Calculated properties

Calculations on H loss from SiH₂Cl₂* to give SiHCl₂* and H* on the Si-terminated (101̄2) facet of NbSi₂ already carrying 6.5 Br adatoms per nm² (A = 1.53 nm²) with harmonic transition-state theory on optB88-vdW//rev-vdW-DF2 (remark: the same calculation in rev-vdW-DF2 missed its lab check on clean surfaces' barriers; the surface itself rearranges; the layer rearranges into a higher form than its reference, and a lower one may exist) yield a base-10 logarithm of the per-site reverse rate constant in s⁻¹ at 300 °C and unit coverages of 6.1 and a log10 of the reactive sticking coefficient at 300 °C, neglecting site blocking by the layer of -12.0.